- CuRb2Br2Cl2 in Cmce, No. 64: r2SCAN+rVV10 (remark: without LO-TO splitting) highest Γ-point phonon frequency 307 cm^-1
- Sn2Zn2As3P in C2, No. 5, conduction electrons: r2SCAN + SOC (remark: The undoped crystal's own electrons and holes change the coefficient by 10 μV/K or more up to 10¹⁸ per cm³ at 900 K, and the second set's often at heavier doping and lower temperature too. Those values hang on the gap, and on giving electrons and holes the same relaxation time. r2SCAN usually makes a gap too narrow. HSE06 gives these bands a gap of 0.95 eV) thermopower at 300 K for a doping level of 1e+18 cm⁻³ -131 uV/K, thermopower at 300 K for a doping level of 1e+19 cm⁻³ -43 uV/K, thermopower at 300 K for a doping level of 1e+20 cm⁻³ -73 uV/K